With r2SCAN ΔSCF, we obtain for In on Hf's site next to interstitial Cu in monoclinic HfO2 (space group P21/c) (charge +2, atom: O with 1 Cu at 1.82 Å, 2 Hf at 2.15 to 2.22 Å and 1 In at 2.27 Å, 1.8 Å from the defect) (remark: such values missed their lab check; less sure, as charge may have moved towards the hole) an oxygen 1s core-electron binding energy minus its value at the same site in the defect-free lattice of 1.05 eV, an O 1s binding energy minus its site-averaged value in the defect-free lattice of 0.80 eV and a core-hole screening component of the oxygen 1s XPS chemical shift vs. the same crystallographic site in the defect-free crystal of -0.62 eV. With HSE06 on r2SCAN geometries, we obtain for an O atom (bonded to 1 In and 3 Zn at 2.01 to 2.10 Å) in a-InGaZnO (In:Ga:Zn = 5:1:3) (defect-free quenched configuration #6) (remark: such values missed their lab check; a learned potential made the glass) a nuclear quadrupole coupling constant C_Q of ¹⁷O of 3.98 MHz.